HSE06 on r2SCAN geometries predicts that an O atom (bonded to 3 Ga; 3.26 Å from the defect) at interstitial H (charge +1; as a hydroxyl; nearest metals Ga at 2.4 Å, Ga at 2.5 Å, Ga at 2.7 Å, Ga at 3.0 Å and Ga at 3.5 Å) in amorphous Ga2O3 (remark: such values missed their lab check; a learned potential made the glass; includes a lasting rearrangement of the glass) has a ¹⁷O C_Q of 4.80 MHz. LAK on r2SCAN geometries predicts that an O atom (bonded to 3 Ga; 2.26 Å from the defect) at interstitial H (charge -1; as a hydroxyl; nearest metals Ga at 2.2 Å, Zn at 2.5 Å, Ga at 2.5 Å, Ga at 2.7 Å and Ga at 3.1 Å) in amorphous Ga-Zn oxide (Ga:Zn = 5:1) (remark: such values missed their lab check; a learned potential made the glass; metals trap two of the electrons; includes a lasting rearrangement of the glass) has a ¹⁷O C_Q of 4.41 MHz.